As_Te (site 2 of 3) in MoTe2 (space group No. 187) (dopant: As, 2.38%) was studied in rVV10 (remark: doubtful: the moment doesn't fit the electron count, so bands are partly filled on this k-mesh), where its net spin magnetization integrated over the cell equals 0.775 Bohr magnetons and its maximum spin magnetic moment on a single atom equals 0.098 Bohr magnetons.
Within HSE03, La_Sr in Sr2PtNiO6 (space group No. 148) (1 out of 6) is found to have a net spin magnetization integrated over the cell of 1 Bohr magnetons and a maximum spin magnetic moment on a single atom of 1.336 Bohr magnetons.
V_I^{0} (site 4 of 6) in InAlI4 (space group No. 11) (periodic cell with 24 atoms) was studied in optB88-vdW, where its net spin magnetization integrated over the cell equals 1 Bohr magnetons and its maximum spin magnetic moment on a single atom equals 0.577 Bohr magnetons.
V_Na^{0} in antifluorite Na2Se (periodic cell with 24 atoms) was studied in WC, where its net spin magnetization integrated over the cell equals 0.979 Bohr magnetons and its maximum spin magnetic moment on a single atom equals 0.143 Bohr magnetons.
Within TM, Ga_Zn (site 1 of 2) in Sn3ZnO4 (space group No. 38) (1 out of 4) (remark: doubtful: the run may have ended in a false, metastable or unconverged electronic or spin state) is found to have a net spin magnetization integrated over the cell of 0.029 Bohr magnetons and a maximum spin magnetic moment on a single atom of 0.008 Bohr magnetons.
Within HSE06, Bi substituting for Te (site 1 of 2) in Cd6SSe3Te2 (space group Pm) (1 in 8) is found to have a net spin magnetization integrated over the cell of 1 Bohr magnetons and a maximum spin magnetic moment on a single atom of 0.246 Bohr magnetons.
Within LDA, a neutral Mg vacancy (site 2 of 3) in Mg3Cd3S2Se4 (space group Cm) (36-atom cell) (remark: doubtful: the moment doesn't fit the electron count, so bands are partly filled on this k-mesh) is found to have a net spin magnetization integrated over the cell of 1.413 Bohr magnetons and a maximum spin magnetic moment on a single atom of 0.188 Bohr magnetons.
Vac_La^{0} in La3VAlS7 (space group No. 173) (periodic cell with 24 atoms) was studied in r²SCAN (remark: not the ground state), where its net spin magnetization integrated over the cell equals 3 Bohr magnetons and its maximum spin magnetic moment on a single atom equals 1.571 Bohr magnetons.
Within LDA, V_P^{0} (site 3 of 8) in In3Al5P8 (space group No. 160) (periodic cell with 48 atoms) (remark: doubtful: the moment doesn't fit the electron count, so bands are partly filled on this k-mesh) is found to have a net spin magnetization integrated over the cell of 0.741 Bohr magnetons and a maximum spin magnetic moment on a single atom of 0.171 Bohr magnetons.
Mo_Bi in Bi2CuO4 (space group No. 130) (1 out of 8) was studied in r²SCAN (remark: not the ground state), where its net spin magnetization integrated over the cell equals 1 Bohr magnetons and its maximum spin magnetic moment on a single atom equals 0.415 Bohr magnetons.
Within LDA, V_B^{0} in MgB2GeO6 (space group No. 148) (periodic cell with 40 atoms) is found to have a net spin magnetization integrated over the cell of 3 Bohr magnetons and a maximum spin magnetic moment on a single atom of 0.674 Bohr magnetons.
Within rVV10, V_Ca^{0} in isokite (CaMgPO4F) (periodic cell with 32 atoms) is found to have a net spin magnetization integrated over the cell of 2 Bohr magnetons and a maximum spin magnetic moment on a single atom of 0.266 Bohr magnetons.